{"formula": "Sn0.875Mn0.125S", "sg": "Pnma", "case": "random alloy", "xc": "r2SCAN+rVV10", "remark": "The cell didn't keep the structure that is given, since its atoms moved up to 1.0 Å from their sites and its layers have bonded to each other (one Mn-S contact between them has closed from 3.42 to 2.52 Å), so its values are those of a distorted form", "⟨Sn–S⟩ bond length [Å]": 2.67, "⟨Mn–S⟩ bond length [Å]": 2.46}
{"formula": "Ge0.938Rh0.062Se", "sg": "Pnma", "case": "random alloy", "xc": "r2SCAN+rVV10", "remark": "The cell didn't keep the structure that is given, since its layers have bonded to each other (one Rh-Se contact between them has closed from 3.36 to 2.47 Å), so its values are those of a distorted form", "⟨Ge–Se⟩ bond length [Å]": 2.55, "⟨Rh–Se⟩ bond length [Å]": 2.59}